Computed values

*SiHCl₃ → *SiHCl₂ + *Cl over Mo(321) | rev-vdW-DF2 (remark: not checked against measurements) | reaction energy at infinite separation of the adsorbed species: -3.59 eV
GaN(0001), with three Cl for every four top Ga atoms, etch step *GaCl2 + HF(g) → *GaCl2-F + H (on 1 N) (HF splitting its H-F bond), 1.05 nm² cell | ωB97M-V//r2SCAN+rVV10 (remark: not checked against measurements; other bonds change too; the polar slab has an unscreened field; the product isn't quite the equation's) | product energy with respect to the separated reactants: 0.47 eV
Langmuir–Hinshelwood step cyclo[C(CH₂CH₂)CH(O)CHCHCHCH](a) + O(a) → cyclo[C(CH₂CH)CH(O)CHCHCHCH](a) + OH(a) over Ru(101̄1) | optB88-vdW//rev-vdW-DF2 (remark: not checked against measurements) | reaction energy at infinite separation of the adsorbed species: 0.24 eV
amorphous HfO2 with 6.7 OH per nm², reaction [C2H5O]* + HfCp(NMe2)3 → NMe2* + [C2H5O]Hf(C5H5)(NMe2)2 (HfCp(NMe2)3 = (cyclopentadienyl)tris(dimethylamido)hafnium) at a full inhibitor layer of ethanol (bound by EtOH + OH* → C2H5O* + H2O; 5.9 per nm²), less one molecule per cell,, 1.19 nm² cell | rev-vdW-DF2//r2SCAN+rVV10 (remark: not checked against measurements; one patch of a glass that a learned potential made; other bonds change too; the separated products may be too high) | reaction energy to the fully separated products, referenced to the separated reactants: 0.20 eV